TaNb3V4Al4 (Pmm2); SevenNet-0 (machine-learned potential) (remark: doubtful: it relaxed to a cell whose proportions differ from the given one's by over 8%); volume: 16 Å³ per atom
Zn5SSe4 (R3m), +2.4% biaxial strain in the (11-20) plane; GGA-PBEsol; lattice constant c: 49.48 Å; density: 5.008 g/cm³; mean distance to the nearest neighbour: 2.419 Å; shortest distance from S to its first shell of neighbours: 2.353 Å; longest distance from S to its first shell of neighbours: 2.423 Å; strain normal to the (11-20) plane: -1.673 %